DFT results

## Nb6AlAs (No. 200)
PET-MAD-S 1.6 (machine-learned potential) results
remark: without LO-TO splitting
highest-frequency Γ mode without LO–TO splitting: 296 cm^-1

## Sb2SeTe2, sheet, +1% uniaxial strain along a shortest lattice vector
MACE-MPA-0 (machine-learned potential) results
remark: without LO-TO splitting
highest-frequency Γ mode without LO–TO splitting: 186 cm^-1

## CaF2-type PtGa2
SevenNet-0 (machine-learned potential) results
remark: without LO-TO splitting
highest-frequency Γ mode without LO–TO splitting: 135 cm^-1

## Sr2PbSnO6 (No. 123)
SevenNet-l3i5 (machine-learned potential) results
remark: without LO-TO splitting
highest-frequency Γ mode without LO–TO splitting: 663 cm^-1